First-principles data

At the r2SCAN level, Ca5TeSe4 [Immm] (at 1 GPa) shows a volume of 27 Å3/atom. According to DSH, K3NaSe4O10 [Pm] (cell parameters taken from K3NaS4O10) has a theoretical electronic band gap of 4.8 eV. According to rVV10, SnMo4S3Se7 [P3m1] (remark: without LO-TO splitting) has a maximum zone-center phonon frequency (no LO-TO splitting) of 325 cm^-1. According to r2SCAN, Ca2OsO6 [P-3] has an a of 5.351 angstrom, a c-axis lattice parameter of 4.238 angstrom, a D_calc of 5.789 g/cm^3, an average nearest-neighbour interatomic distance of 1.958 angstrom and an average distance between Ca and its 6 nearest neighbours of 2.409 angstrom. According to DD-RSH-CAM, CdGe2O5 [C2/c] has a theoretical electronic band gap of 5.2 eV. According to PBEsol, HfZrGe2O8 [I-4] (remark: doubtful) has a reciprocal of the direction-averaged inverse hole effective mass of 1.414 m_0. At the HISS level, RbCrSe2 [R3m] shows a volume of 25 Å3/atom. At the LDA level, montroydite (HgO) [Pnma] (remark: doubtful: it includes the strain energy of another functional's geometry) shows a relative energy E_rel (reference: P3221 structure) of -3.02 meV atom⁻¹. At the GFN1-xTB (tight binding) level, In4AlN5 [Imm2] (uniaxially strained by +2.4% along [010]) shows an energy relative to the unstrained structure of 2.950 meV atom⁻¹ and a longitudinal stress in uniaxial tension (+) or compression (−) of 2.412 GPa. At the vdW-DF2 level, Sr3SnO4 [Amm2] shows a volume of 18 Å3/atom. According to GFN1-xTB (tight binding), SiGe4C [P3m1] (uniaxially strained by +0.75% along [1-100]) has a density of states within about 0.2 eV of the Fermi energy of 0.116 states/eV per atom, an energy relative to the unstrained structure of -0.048 meV atom⁻¹ and a longitudinal stress in uniaxial tension (+) or compression (−) of -0.125 GPa. At the PBEsol level, KRbAg2O4 [Amm2] (remark: without LO-TO splitting) shows a maximum zone-center phonon frequency (no LO-TO splitting) of 590 cm^-1. At the r²SCAN+D3(BJ) level, Al4TeS3 [Cm] shows an average distance between Te and its 3 nearest neighbours of 2.608 angstrom and an average distance between S and its 3 nearest neighbours of 2.336 angstrom. At the SevenNet-0 (machine-learned potential) level, CuGePS [R3m] (remark: without LO-TO splitting) shows a maximum zone-center phonon frequency (no LO-TO splitting) of 321 cm^-1. At the HSE06 level, Hf4CO3 [P4/mmm] shows a density of states within about 0.2 eV of the Fermi energy of 0.351 states/eV per atom. According to HSE06, Nb2VMo [Fm-3m] has a density of states within about 0.2 eV of the Fermi energy of 1.049 states/eV per atom, an average Fermi velocity of 5.935 10⁵ m/s, a stiffness matrix element C11 of 279.5 GPa, a stiffness matrix element C12 of 173.3 GPa and a stiffness matrix element C44 of -40.90 GPa. At the mBJ level, KBa2BiO [P4/mmm] shows a reciprocal of the direction-averaged inverse hole effective mass of 0.323 m_0. At the optB88-vdW level, Nb7Pt [P4/mmm] shows a volume of 18 Å3/atom. At the DSH level, Li2Ba2ZrS5 [C2/m] (+0.5% (001) biaxial strain) shows a theoretical Eg (direct) of 2.823 eV. At the PBEsol level, ScIrCoAl [F-43m] shows a density of states within about 0.2 eV of the Fermi energy of 0.180 states/eV per atom, an average Fermi velocity of 3.399 10⁵ m/s, a Voigt–Reuss–Hill shear modulus of 100.8 GPa, a modulus of elasticity (Hill average) of 255.8 GPa, a stiffness matrix element C11 of 310.7 GPa and a stiffness matrix element C12 of 121.9 GPa. At the r2SCAN level, KCd4Sb3 [P4/mmm] shows a volume of 31 Å3/atom. At the PET-MAD-S 1.6 (machine-learned potential) level, K2Ba2BiSb [P-4m2] (1/1 superlattice) shows an E_f of -1.0 eV atom⁻¹. According to PBEsol, OsBiSb [Pmn2_1] has a Voigt–Reuss–Hill shear modulus of 80.07 GPa, a modulus of elasticity (Hill average) of 198.7 GPa, a Hill-averaged Poisson ratio of 0.241, a longitudinal acoustic velocity (polycrystalline average) of 4.279 km/s and a vt (polycrystal) of 2.500 km/s. At the HSE06 level, SnGeSeTe [Pmn21] shows a theoretical Eg (direct) of 1.042 eV. At the HSE06 level, YNbO4 [Cmc2_1] shows a lowest zone-centre optic mode frequency (negative when imaginary) of 83.51 cm^-1. At the HSE06 level, HfCuSi2 [P4/nmm] (+1.2% (001) biaxial strain) shows a lowest zone-centre optic mode frequency (negative when imaginary) of 106.0 cm^-1. At the r2SCAN level, Zr2S [P-3m1] shows an E_f of -1.3 eV atom⁻¹. According to r2SCAN, D019 Fe3Ga [P63/mmc] has a lowest zone-centre optic mode frequency (negative when imaginary) of 91.39 cm^-1. At the r²SCAN50 level, ZrSn2S4Se2 [Cm] (+1.5% biaxial strain parallel to (010), zero out-of-plane strain) shows a theoretical electronic band gap of 3.3 eV. At the r2SCAN level, Ga2AlSbAs2 [Cm] shows an average distance from the Sb site to its 4 nearest neighbors of 2.630 angstrom. According to B3LYP+SOC, Mg7S5SeTe [R3m] has a theoretical electronic band gap of 0.9 eV. At the WC level, LaPd2Ga [P6_3/mmc] shows a density of states within about 0.2 eV of the Fermi energy of 0.525 states/eV per atom.